We ran r²SCAN on a learned potential's geometries on an added nitrogen atom in amorphous Ta₃₆Si₁₄N₅₀ (averaged over the simulated samples) (remark: exchange with the host's own atoms wasn't searched, and may be easier; a learned potential made the glass) and found that its mean hop length along the easiest endless path is 1.3 Å.

When an added hydrogen atom in amorphous Pd₇₈Cu₆Si₁₆ (averaged over the simulated samples) is calculated with r²SCAN on a learned potential's geometries (remark: a learned potential made the glass), the mean hop length along the easiest endless path is 1.4 Å.

We ran r²SCAN on a learned potential's geometries on an added oxygen atom in amorphous Mo₂C (averaged over the simulated samples) (remark: a learned potential made the glass) and found that its mean hop length along the easiest endless path is 1.3 Å.

We ran r²SCAN on a learned potential's geometries on an added oxygen atom in amorphous Ru₅₀Ta₅₀ (averaged over the simulated samples) (remark: a learned potential made the glass) and found that its mean hop length along the easiest endless path is 1.6 Å.

We ran r²SCAN on a learned potential's geometries on an added hydrogen atom in amorphous Ti₄₂Si₈N₅₀ (averaged over the simulated samples) (remark: a learned potential made the glass) and found that its mean hop length along the easiest endless path is 1.7 Å.

We ran r²SCAN on a learned potential's geometries on an extra B atom in amorphous Ta2N (mean over cells) (remark: an unconverged hop may be higher; a learned potential made the glass) and found that its mean hop length along the easiest endless path is 1.5 Å.

When an added boron atom in amorphous MoN (averaged over the simulated samples) is calculated with r²SCAN on a learned potential's geometries (remark: the chain of hops may not join up in DFT; a learned potential made the glass), the mean hop length along the easiest endless path is 1.0 Å.